First-principles data

crystal & space group & system & functional & work function φ [eV] \\
\hline
RuB & Immm & (010) surface, 7.4 Å film & vdW-DF3-opt2 & 5.7 \\